Simulation summary

DFT (r2SCAN) run on tetragonal As2Pd2Sr (I4/mmm) finished: superconducting temperature at other mu star (0.10) = 2.1 K, superconducting temperature at other mu star (0.16) = 0.97 K
DFT (r2SCAN) run on orthorhombic In4PdSr (Cmcm) finished: superconducting temperature at other mu star (0.10) = 0.56 K, superconducting temperature at other mu star (0.16) = 0.10 K
DFT (r2SCAN) run on hexagonal F6K2Th (P-62m), 300 K finished: median free path (heat carriers) = 7.6 nm, median speed (heat carriers) = 2.4 km/s, median lifetime (heat carriers) = 3.2 ps
r²SCAN + SOC run on Sr2ZnSbP (P21/m) (remark: The undoped crystal's own electrons and holes change the coefficient by 10 μV/K or more up to 10¹⁸ per cm³ at 900 K, and the second set's often at heavier doping and lower temperature too. Those values hang on the gap, and on giving electrons and holes the same relaxation time. r2SCAN usually makes a gap too narrow. HSE06 gives these bands a gap of 0.97 eV) finished: undoped carriers of each sign (600 K) = 8.1e+16 per cm³, undoped carriers of each sign (900 K) = 1.5e+18 per cm³
DFT (r2SCAN) run on hexagonal AlCOSc (P6_3mc), 300 K finished: frequency below which heat is carried (50%) = 134 cm-1, frequency below which heat is carried (90%) = 298 cm-1
HSE06 + SOC run on tetragonal zinc tin arsenide (P-4m2), p-type transport finished: highest power factor over relaxation time (with a coefficient of at least 100 microvolt per K, 300 K) = 5.5 ×10¹⁰ W/(m K² s), highest power factor over relaxation time (with a coefficient of at least 100 microvolt per K, 600 K) = 24 ×10¹⁰ W/(m K² s), highest power factor over relaxation time (with a coefficient of at least 100 microvolt per K, 900 K) = 52 ×10¹⁰ W/(m K² s)
DFT (r2SCAN) run on hexagonal lithium peroxide (P-6m2), 300 K finished: frequency below which heat is carried in 100 nm grains (50%) = 164 cm-1, frequency below which heat is carried in 100 nm grains (90%) = 326 cm-1
r²SCAN + SOC run on trigonal ordered CuIn0.5Ga0.5O2 (P-3m1), conduction-band electrons (remark: The undoped crystal's own electrons and holes change the coefficient by 10 μV/K or more up to 10¹⁹ per cm³ at 900 K, and the second set's often at heavier doping and lower temperature too. Those values hang on the gap, and on giving electrons and holes the same relaxation time. r2SCAN usually makes a gap too narrow. HSE06 gives these bands a gap of 1.86 eV) finished: highest power factor over relaxation time (300 K) = 2.9 ×10¹⁰ W/(m K² s), highest power factor over relaxation time (600 K) = 8.0 ×10¹⁰ W/(m K² s), highest power factor over relaxation time (900 K) = 14 ×10¹⁰ W/(m K² s)
DFT (r2SCAN) run on hexagonal Ga4Nb5 (P6_3/mcm) finished: rms displacement at 298 K (Nb, c) = 0.067 Å, rms displacement at 298 K (Nb, perpendicular to c) = 0.066 Å, rms displacement at 298 K (Ga, c) = 0.077 Å, rms displacement at 298 K (Ga, perpendicular to c) = 0.069 Å
DFT (r2SCAN) run on β-barium metaphosphate, 600 K finished: median speed (heat carriers along the worst direction) = 1.8 km/s, median lifetime (heat carriers along the worst direction) = 1.9 ps
r²SCAN+rVV10 run on orthorhombic InLaTe2 (Amm2), 300 K finished: median free path (heat carriers) = 6.7 nm, median speed (heat carriers) = 1.7 km/s, median lifetime (heat carriers) = 3.9 ps
r²SCAN+U run on LiNiO2 (C2/m) finished: percent change of axes for 1 percent of volume (a) = 0.34, percent change of axes for 1 percent of volume (b) = 0.20, percent change of axes for 1 percent of volume (c) = 0.48
r²SCAN + SOC run on triclinic Ba3O6Sb2 (P-1), conduction-band electrons finished: highest power factor over relaxation time (300 K) = 6.9 ×10¹⁰ W/(m K² s), highest power factor over relaxation time (600 K) = 7.6 ×10¹⁰ W/(m K² s), highest power factor over relaxation time (900 K) = 9.3 ×10¹⁰ W/(m K² s)
r²SCAN + SOC run on Li3Ba2TaN4 (C2/c), holes finished: highest power factor over relaxation time (300 K) = 21 ×10¹⁰ W/(m K² s), highest power factor over relaxation time (600 K) = 28 ×10¹⁰ W/(m K² s), highest power factor over relaxation time (900 K) = 29 ×10¹⁰ W/(m K² s)
r²SCAN+rVV10 run on monoclinic AgPSe3 (C2/m) (remark: without LO-TO splitting) finished: highest zone-center phonon frequency = 466 cm⁻¹
r²SCAN+rVV10 and HSE06 run on Eu4OBr6 (P63mc) finished: strongest infrared line = 354 cm-1, strongest infrared line's intensity = 766 km/mol, total infrared intensity = 1946 km/mol, highest polar longitudinal frequency = 379 cm-1